{"formula": "TaVGe2", "sg": "P2_1", "xc": "r²SCAN", "remark": "the magnetic order is undecided", "largest atomic magnetic moment [μB]": 0.29, "μ0M [T]": 0.00, "spin polarization ratio at the Fermi energy (absolute value) [%]": 0.00, "energy by which FM order is favored over the best competing order [meV per magnetic atom]": 0.0}
{"formula": "BeBr2", "sg": "Pca2_1", "xc": "rev-vdW-DF2", "E_f [eV/atom]": -1.01, "observed": "BeBr2 (Ibam): formation enthalpy = -356 kJ/mol (298 K)"}